Relaxed structures from a DFT study of these cases:
- the Ru-N pair (Ru on Cu's site and interstitial N) in CuAl2 (I4/mcm); θ phase structure, 96-site supercell
- Ru on Cu's site in CuAl2 (I4/mcm); θ phase structure, 96-site supercell
- interstitial N in CuAl2 (I4/mcm); θ phase structure, 96-site supercell

They can include metastable forms, forms that only their symmetry keeps from distorting, and reference structures, such as a clean host or a free molecule. Many lattices were held, and may come from another functional. Learned potentials proposed many of the starting structures, and made any amorphous part.

A supercell with Ru in place of Cu and interstitial N (64 Al, 31 Cu, 1 N and 1 Ru atoms), relaxed in r2SCAN:
97
Lattice="0 -11.9845 0 11.9845 0 0 -5.9923 -5.9923 9.5887" pbc="T T T"
Al 3.957 -11.02 0.014
Al 9.945 -5.043 0.002
Al 4.895 -1.908 0.027
Al 7.045 -3.988 0.073
Cu 0.021 -11.957 1.195
Cu 5.993 -11.891 1.204
Cu 2.997 -8.988 1.199
Cu 8.997 -8.988 1.199
Cu 5.993 -6.085 1.193
Cu 0.021 -6.02 1.202
Cu 2.887 -2.996 1.199
N 5.875 -2.996 1.199
Ru 9.093 -2.996 1.199
Al 7.045 -2.005 2.324
Al 9.945 -12.934 2.395
Al 1.993 -10.967 2.4
Al 8.036 -11.011 2.403
Al -0.949 -9.939 2.41
Al 5.024 -9.922 2.41
Al 6.958 -8.056 2.416
Al 0.956 -8.043 2.404
Al 3.957 -6.956 2.383
Al 9.993 -7.004 2.411
Al 2.04 -5.058 2.402
Al 8.16 -5.075 2.421
Al 4.895 -4.084 2.37
Al -0.934 -3.952 2.422
Al 0.939 -2.007 2.434
Al 3.856 -12.835 2.464
Cu -0.02 -11.986 3.6
Cu 6.003 -12.032 3.578
Cu 2.994 -8.973 3.588
Cu 8.988 -8.994 3.603
Cu -0.006 -5.987 3.602
Cu 6.027 -5.954 3.575
Cu 3.01 -2.984 3.593
Cu 8.969 -2.992 3.698
Al 5.058 -8.028 4.746
Al -0.946 -14.016 4.843
Al 5.036 -14.035 4.802
Al 2.041 -12.92 4.815
Al -2.041 -11.026 4.782
Al 3.958 -11.03 4.76
Al 6.929 -9.951 4.79
Al 0.95 -9.948 4.774
Al -0.954 -8.031 4.812
Al 2.041 -6.935 4.759
Al 8.04 -6.945 4.783
Al 3.944 -5.055 4.825
Al -2.024 -5.043 4.85
Al 0.95 -3.947 4.782
Al 6.931 -3.947 4.848
Al 8.035 -12.92 4.852
Cu -2.989 -14.981 6.034
Cu 2.985 -14.979 5.992
Cu -0.01 -11.972 6.001
Cu 5.982 -11.997 5.984
Cu -3.008 -8.99 5.994
Cu 3.003 -8.988 5.951
Cu 0.017 -5.983 6.004
Cu 6.009 -6.001 5.982
Al 2.043 -11.049 7.134
Al 5.046 -9.953 7.143
Al 0.939 -8.037 7.138
Al 3.969 -6.942 7.136
Al -0.934 -15.941 7.24
Al 5.038 -15.938 7.174
Al 0.937 -14.018 7.196
Al 6.942 -14.021 7.212
Al -2.034 -12.939 7.226
Al 3.951 -12.944 7.204
Al -3.952 -11.049 7.17
Al -0.957 -9.934 7.184
Al 6.942 -8.038 7.204
Al -2.048 -6.93 7.161
Al -3.952 -5.05 7.226
Al 2.048 -5.04 7.203
Cu 2.977 -8.993 8.288
Cu -2.999 -14.997 8.398
Cu 2.996 -14.975 8.383
Cu 5.972 -11.983 8.386
Cu 0.011 -11.938 8.408
Cu -2.983 -9 8.393
Cu 0.035 -6.031 8.411
Cu 5.987 -5.998 8.384
Al -2.137 -11.134 9.521
Al 4 -16.965 9.575
Al -5.037 -15.926 9.582
Al 0.966 -15.913 9.57
Al -0.968 -14.047 9.576
Al 5.043 -14.03 9.576
Al -3.999 -13.002 9.586
Al 2.044 -12.958 9.583
Al -5.053 -9.978 9.552
Al 5.058 -8.033 9.564
Al -3.953 -6.927 9.584
Al 2.168 -6.91 9.565

A supercell with Ru in place of Cu and interstitial N (64 Al, 31 Cu, 1 N and 1 Ru atoms), relaxed in r2SCAN:
97
Lattice="0 -11.9845 0 11.9845 0 0 -5.9923 -5.9923 9.5887" pbc="T T T"
Al 3.952 -11.028 0.005
Al 0.957 -9.947 0.018
Al 11.043 -8.025 0.005
Al 2.036 -6.957 0.004
Al 6.961 -3.922 0.006
Cu 0.004 -11.993 1.211
Cu 5.973 -11.971 1.187
Cu 3.007 -8.998 1.192
Cu 8.986 -8.974 1.192
Cu 0.018 -5.975 1.211
Cu 5.99 -6.003 1.19
Cu 2.96 -3.003 1.209
Ru 8.996 -2.985 1.207
Al 9.844 -12.88 2.347
Al 3.96 -12.927 2.405
Al 2.045 -11.016 2.397
Al 7.989 -10.973 2.393
Al -0.961 -9.915 2.384
Al 5.044 -9.938 2.378
Al 0.976 -8.053 2.37
Al 6.939 -8.033 2.388
Al 4.003 -6.999 2.386
Al 9.945 -6.964 2.409
Al 2.129 -5.133 2.354
Al 8.041 -5.024 2.398
Al -1.073 -4.019 2.44
Al 5.047 -3.967 2.383
Al 6.937 -2.049 2.365
Al 1.051 -1.94 2.459
Cu 6.014 -11.993 3.585
Cu -0.013 -11.908 3.592
Cu 3.01 -8.99 3.578
Cu 8.98 -8.986 3.595
Cu -0.013 -6.069 3.59
Cu 6.005 -5.981 3.591
N -0.003 -3.001 3.623
Cu 3.085 -2.994 3.6
Cu 8.89 -3.002 3.708
Al 5.074 -14.017 4.798
Al -1.039 -13.938 4.806
Al 8.02 -12.925 4.842
Al -2.047 -11.024 4.777
Al 4.009 -10.993 4.759
Al 0.954 -9.917 4.771
Al 6.933 -9.94 4.801
Al -0.961 -8.058 4.818
Al 5.055 -8.037 4.763
Al 7.982 -6.996 4.793
Al 2.046 -6.944 4.752
Al 3.959 -5.053 4.799
Al 1.067 -4.053 4.764
Al 2.129 -12.842 4.852
Al -2.125 -5.134 4.898
Al 6.913 -3.978 4.875
Cu 2.997 -8.979 5.949
Cu -2.973 -14.989 6.035
Cu 2.983 -14.969 5.986
Cu -0.004 -11.997 5.984
Cu 5.991 -11.992 5.998
Cu -3.007 -8.999 5.993
Cu 0.002 -5.963 5.982
Cu 5.992 -6.011 6.003
Al 0.935 -8.028 7.135
Al 3.963 -6.941 7.14
Al -0.931 -15.928 7.231
Al 5.047 -15.932 7.182
Al 0.953 -14.024 7.201
Al 6.94 -14.031 7.229
Al 3.953 -12.93 7.207
Al -3.958 -11.035 7.178
Al 2.028 -11.027 7.151
Al 5.04 -9.961 7.153
Al -0.948 -9.942 7.192
Al 6.94 -8.038 7.216
Al -2.041 -6.949 7.19
Al -3.957 -5.052 7.244
Al 2.06 -5.052 7.223
Al -2.058 -12.91 7.252
Cu 2.993 -8.984 8.281
Cu -2.992 -14.984 8.403
Cu 3.008 -14.976 8.384
Cu 0.014 -11.967 8.392
Cu 5.979 -11.973 8.4
Cu -2.996 -8.992 8.385
Cu 0.01 -6.01 8.387
Cu 5.973 -6.002 8.404
Al 3.956 -17.001 9.579
Al 0.966 -15.947 9.571
Al -0.957 -14.02 9.583
Al 2.036 -12.949 9.582
Al -2.041 -11.033 9.576
Al 3.921 -11.012 9.575
Al -5.032 -9.945 9.565
Al 5.023 -8.058 9.584
Al -0.975 -8.035 9.582
Al 2.056 -6.96 9.579
Al -3.95 -6.938 9.569

A supercell with Ru in place of Cu and interstitial N (64 Al, 31 Cu, 1 N and 1 Ru atoms), relaxed in r2SCAN:
97
Lattice="0 -11.9845 0 11.9845 0 0 -5.9923 -5.9923 9.5887" pbc="T T T"
Al 3.944 -11.037 0.017
Al 0.937 -9.927 0.029
Al 6.957 -9.945 0.004
Al 5.033 -8.029 0.016
Al 2.042 -6.956 0.005
Al 8.03 -6.957 0.013
Al 9.929 -5.007 0.013
Al 0.969 -3.964 0.001
Al 6.966 -3.935 0.001
Al 5.034 -2.052 0.013
Al 11.015 -2.052 0.002
Al 2.044 -0.961 0.01
Cu 0.014 -11.976 1.193
Cu 5.983 -11.969 1.193
Cu 2.996 -8.991 1.195
Cu 8.994 -8.985 1.207
Cu 0.011 -6 1.204
Cu 5.982 -6.005 1.206
Cu 2.999 -3.008 1.196
Ru 8.99 -2.972 1.191
Al 3.963 -12.948 2.387
Al 9.919 -12.947 2.402
Al 2.036 -11.024 2.378
Al 8.029 -11.009 2.41
Al -0.948 -9.953 2.395
Al 5.028 -9.948 2.396
Al 6.929 -8.051 2.383
Al 0.96 -8.03 2.384
Al 3.956 -6.948 2.395
Al 9.937 -6.946 2.399
Al 2.041 -5.049 2.407
Al 8.065 -5.01 2.379
Al 5.023 -3.961 2.402
Al -0.968 -3.914 2.374
Al 6.963 -2.052 2.387
Al 0.977 -2.038 2.406
Cu -0.009 -12.017 3.581
Cu 6.002 -11.989 3.581
Cu 3 -8.994 3.571
Cu 9 -8.965 3.613
Cu -0.038 -5.981 3.598
Cu 6.035 -5.973 3.599
Cu 2.993 -2.994 3.595
Cu 8.972 -3.015 3.709
Al 3.942 -11.045 4.742
Al 0.991 -9.999 4.748
Al -0.85 -8.119 4.749
Al 2.064 -6.944 4.731
Al 4.995 -13.983 4.78
Al 2.043 -12.928 4.789
Al 8.006 -12.907 4.827
Al -2.031 -11.066 4.76
Al 6.927 -9.95 4.806
Al 5.039 -8.035 4.759
Al 7.947 -7.038 4.837
Al 3.929 -5.034 4.785
Al 0.964 -3.939 4.782
Al 6.852 -3.877 4.802
Al -0.945 -14.011 4.852
Al -1.94 -4.942 4.875
Cu 2.991 -8.996 5.941
Cu 2.994 -14.968 5.995
Cu -2.999 -14.893 6.039
Cu -0.009 -11.975 5.995
Cu 5.97 -11.997 5.992
Cu -2.995 -9.092 5.992
N -2.985 -6.01 6.028
Cu 0.103 -5.968 5.988
Cu 5.916 -5.999 5.99
Al 2.032 -11.041 7.145
Al 4.987 -10.007 7.141
Al 0.951 -8.022 7.132
Al 5.037 -15.931 7.181
Al 0.999 -13.968 7.194
Al 6.928 -14.018 7.229
Al 3.941 -12.927 7.21
Al -3.968 -11.071 7.204
Al -0.943 -9.947 7.204
Al -1.919 -7.07 7.16
Al 3.933 -6.944 7.155
Al -4.043 -4.963 7.19
Al 2.071 -5.025 7.226
Al -0.855 -15.845 7.28
Al -2.028 -12.908 7.254
Al 6.85 -8.129 7.256
Cu 2.979 -8.987 8.278
Cu -2.992 -15.007 8.398
Cu 3.008 -14.968 8.394
Cu 0.02 -11.962 8.407
Cu 5.972 -11.973 8.403
Cu -3.007 -8.982 8.377
Cu -0.011 -5.993 8.385
Cu 6.002 -6.012 8.384
Al 3.966 -17.007 9.572
Al 5.037 -14.016 9.583
Al -2.046 -11.039 9.583
Al 2.059 -6.94 9.574
